Within PBEsol, a (10-10)-oriented MgSc<sub>4</sub>PtCu<sub>2</sub> surface [#166] (6.7 Å slab) is found to have a surface energy of 1.45 J/m².
Within HSE06, a (100)-oriented NbNiAs surface [#62] (9.4 Å slab) is found to have a work function of 5.04 eV.
Within PET-MAD-S 1.6 (machine-learned potential), a (11-20)-oriented MgHg<sub>2</sub>ZnTe<sub>4</sub> surface [#160] (11.3 Å slab) is found to have a surface energy of 0.25 J/m².
Within PBEsol, Co4Ni5Pt [Amm2] (remark: doubtful: it relaxed to a cell whose proportions differ from the given one's by over 8%) is found to have a density of states within about 0.4 eV of the Fermi level of 1.163 states/eV per atom, a spin polarisation near the Fermi level of -62.83 %, a shear modulus (Hill average) of 118.0 GPa, a Young's modulus (Hill average) of 303.8 GPa, a largest spin moment on one atom of 1.753 μB and an energy of mixing from Co2Pt3 and Co2Ni3 in the I4/mmm structure of -1.980 meV/atom.
Within r²SCAN, the (001) surface of CaAg4P2 [P42/mnm] (4.1 Å film) is found to have an ionization energy of 4.61 eV.
LiEuH<sub>3</sub> [#221] was studied in PBEsol, where its density of states within about 0.4 eV of the Fermi level equals 1.096 states/eV per atom, its spin polarisation near the Fermi level equals 99.54 % and its largest spin moment on one atom equals 6.744 μB.
Within r2SCAN+D3(BJ), a 2D sheet of ordered GaSe<sub>0.5</sub>S<sub>0.5</sub> [#160] (3 ML) is found to have a calculated band gap of 1.86 eV.
Within TM, Nb substituting for Sc in SrScPt2In [I-4m2] (1 in 5) (remark: doubtful: it includes the strain energy of another functional's geometry) is found to have a substitution energy of 1.67 eV.
Within optB88-vdW, the Te<sub>P</sub> defect in a sheet of LiAlP<sub>2</sub>S<sub>6</sub> (1 out of 8) is found to have an ionization energy of 5.48 eV.
Within r²SCAN, the neutral B<sub>i</sub> defect in Mg<sub>2</sub>NiIn<sub>8</sub> [#123] (33-atom simulation cell) is found to have a largest shift of a host atom of 0.310 Å.
8H-zinc sulfide [#186] was studied in HSE06, where its calculated widest gap near the Fermi level equals 3.311 eV and its calculated gap between filled and empty levels equals 3.311 eV. In the lab, it shows a band gap of 3.83 eV (8H).
The (100) surface of CaO2 [Pna21] (3.5 Å film) was studied in r²SCAN, where its electron affinity equals 2.12 eV.